Simulation summary

Calculations on nickel monoaluminide (NiAl) in C2/m, No. 12 with r²SCAN yield a ħω_p of 4.83 eV, a r.m.s. Fermi speed of 5.61 ×10⁵ m/s, a ρ$_{0λ}$ product of 12.6 ×10⁻¹⁶ Ω m², a lowest free-carrier plasma energy of 3.20 eV, a maximum plasma frequency of 6.15 eV and a resistivity × MFP along the best axis of 8.18 ×10⁻¹⁶ Ω m². Calculations on tetraindium triselenide (In$_{4}$Se$_{3}$) in Pnnm, No. 58 with r2SCAN+rVV10 yield an effective mass of electrons of 0.17 m_e. Calculations on Pd2Au5Ga in Pbam with r²SCAN yield a formation enthalpy of -0.21 eV atom⁻¹. Calculations on CeNp$_{2}$S$_{6}$Tl$_{2}$ in C2/m, No. 12 with r2SCAN+rVV10 yield an electric field gradient V$_{zz}$ at Tl of -6.36 ×10²¹ V/m² and a thallium electric field gradient (EFG) asymmetry parameter of 0.07. Calculations on CaHgO$_{4}$Pb in P2/m, No. 10 with r2SCAN with spin–orbit coupling yield a SOC-corrected r2SCAN band gap of 0.60 eV. With r²SCAN, we obtain for Ce6Mg23C in Fm-3m an imaginary dielectric function ε$_{2}$ (interband only) at 3 eV of 9.8 and an imaginary dielectric function ε$_{2}$ (interband only) at 5 eV of 2.7. Calculations on AgF$_{6}$Sr in P$\bar{1}$, No. 2 with r²SCAN yield an average Ag Bader charge of 1.78 e, an average Sr Bader charge of 1.78 e and an average F Bader charge of -0.59 e. With r²SCAN, we obtain for K$_{4}$LiO$_{8}$Rh$_{3}$ in R$\bar{3}$m, No. 166 an average volume per atom of 12.5 A^3/atom.